Calculations on orthorhombic CoPd₄Ti₅ (Pmm2, orthorhombic) with r²SCAN + spin-orbit coupling yield a local orbital moment on Co for spin quantisation along the c axis of 0.049 μ_B and an orbital moment μL of Co for b-axis magnetisation of 0.051 μ_B.